DFT results

| compound | space group | case | functional | remark | ¹²¹Sb principal hyperfine coupling constant of smallest magnitude [MHz] | A(¹²¹Sb) principal value (second largest in magnitude) [MHz] | ¹²¹Sb A-tensor eigenvalue with the largest absolute value [MHz] |
|---|---|---|---|---|---|---|---|
| HfSiO4 | I41/amd | Sb on Hf's site, charge 0, spin 1/2, about D2d symmetry, nucleus: Sb with 8 O at 2.15 to 2.32 Å, part of the defect and with the most spin | HSE06 | this charge is never the stable one; the isotropic part lacks core polarization | 21327 | 21327 | 21346 |